4H-carborundum, F-Ti pair (F_C–Ti_Si), 4H polytype, +3 charge state, C site with 4 Si neighbors at 1.88–1.90 Å and Si site with 4 C neighbors at 1.88–1.89 Å / r2SCAN / q_Bader(C) averaged over 2 atoms 3.8 Å from the defect center: -2.73 e
fluorinated monoclinic HfO2(-111), with 18.3 F per nm², C atom (bonded to 3 H and C) of intact adsorbed EtCOOH, coverage 0.76 per nm² / r2SCAN on r2SCAN+rVV10 geometries (remark: the surface is metastable, as it has a lower form; a bond of the surface opens) / Bader charge on C in the ground state: 0.04 e / atoms-in-molecules (AIM) charge on C with the core vacancy present and its charge counted: -1.08 e / Bader electrons gained by the adsorbate upon core-hole creation (overestimates the charge transfer): 0.07